Calculations on alpha-tungsten trioxide (space group #129) (+6.75% shear, axes [100] and [001]) with MACE-MPA-0 (machine-learned potential) yield a strain energy per atom of 12.49 meV/atom and a σ_shear of 4.071 GPa.

Calculations on Al₄SnRhSc (space group #123) (biaxially strained by -1% in the (100) plane) with PBEsol yield an atomic volume of 17.4 A^3/atom.

Calculations on tetragonal zinc phosphide (-1.2% [001] uniaxial strain) with PBEsol (remark: doubtful: the gap is so narrow that the bands may be inverted) yield an orientationally averaged effective hole mass (harmonic average) of 0.288 m₀.

With PET-MAD-S 1.6 (machine-learned potential), we obtain for InGa3Sb2As2 (space group P3m1) (+3.6% uniaxial strain along [1-100]) an atomic volume of 27.8 A^3/atom.